First-principles data

HfO₄Sn₂ [#135] was studied in PBEsol, where its bulk modulus K equals 59 GPa.
AuLaO₃ [#40] was studied in SevenNet-l3i5 (machine-learned potential), where its bulk modulus K equals 96 GPa.